Computed values

1. Nb self-diffusion in bulk bcc Nb: RPBE (remark: the same calculation in r2SCAN missed its lab check) Nb monovacancy formation energy 2.64 eV, E^f_SIA (Nb) 3.93 eV